Computed values

Compound	System	Functional	Remark	Result
α-cristobalite SiO2(101) with 2.4 OSiMe3 and 2.4 OH per nm²	band of the symmetric C-H stretch of CH3 bonded to Si (12 modes per cell), 1.6 nm² cell	PBEsol	not checked against measurements; one of several forms of this termination	absolute IR intensity A per cell (E-field perpendicular to the surface) 15 km/mol
Si(100)-(2×1):H with one H bonded to each Si of every dimer	band of the Si-Si stretch of Si bonded to three C and Si (mixed with the motion of the slab's own bonds; one mode per cell) at the reacting site after the step Si-H* + SiMe3(NMe2) → Si-SiMe3* + HNMe2, cell area 1.2 nm²	PBEsol	not checked against measurements; the product may have lower forms; less sure, as it couples to atoms that were held	absolute IR intensity A per cell (E-field perpendicular to the surface) 0.1 km/mol
(0001) surface of β-Si3N4 bearing 6.0 NH2 and 6.0 NH per square nanometer	band of the scissor of NH2 bonded to Si (9 modes per cell), cell area 1.5 nm²	PBEsol	not checked against measurements; rough, from few k-points	per-cell infrared absorption intensity summed over x and y in the surface plane 33 km/mol